{"compound": "zinc-blende ZnTe", "system": "Br incorporated on the Te sublattice (Br(Te))", "method": "DD-RSH-CAM", "distance between Br and its nearest neighbor Zn in the +1 charge state [Å]": 2.68, "displacement of Br from the lattice site in charge state +1 [Å]": 0.03, "distance between Br and its nearest neighbor Zn in the -1 charge state [Å]": 2.50, "displacement of Br from the lattice site in charge state -1 [Å]": 0.80}